crystal  case  functional  remark  result
4-layer stack of InSe in AbbA BccB CaaC AbbA stacking  sites lettered from the bottom, anions in capitals, doped by two symmetric gates, carriers at 300 K, atoms held fixed  rev-vdW-DF2 with spin-orbit coupling  not checked against measurements; rough if the carriers fill a light pocket  Fermi level minus the valence band maximum with 3×10¹³ holes per cm² 1 meV; Fermi level minus the valence band maximum with 1×10¹³ holes per cm² 39 meV; Fermi level minus the valence band maximum with 0.3×10¹³ holes per cm² 74 meV; Fermi level minus the conduction band minimum with 0.3×10¹³ electrons per cm² 73 meV; Fermi level minus the conduction band minimum with 1×10¹³ electrons per cm² 154 meV; Fermi level minus the conduction band minimum with 3×10¹³ electrons per cm² 407 meV
gas-phase reaction Ru(guan)2 → Ru(guan) + guan  guan: N,N'-diisopropyl-2-dimethylamidoguanidinato  r2SCAN-D4//PBE0-D3(BJ)  not checked against measurements; a ground state's spin is unsure  bond dissociation enthalpy at 298 K 433.4 kJ/mol
the gas-phase dissociative electron attachment e⁻ + RuCl3(NH2) → RuCl3 + NH2⁻  -  PBE0-D3(BJ)//ωB97X-D3(BJ)  not checked against measurements  thermochemical threshold energy at 0 K 1.85 eV
N_O in amorphous In-Ga-Zn-O (In:Ga:Zn = 4:1:1)  at an O site originally bonded to In at 2.11 Å, In at 2.11 Å, In at 2.11 Å  DD-PBE0  a learned potential made the glass; not checked against measurements, and a related check on crystals missed; one site in one model; may include the glass's own relaxation  transition level below conduction band (+1/-1) 1.22 eV; transition level above valence band (+1/-1) 1.76 eV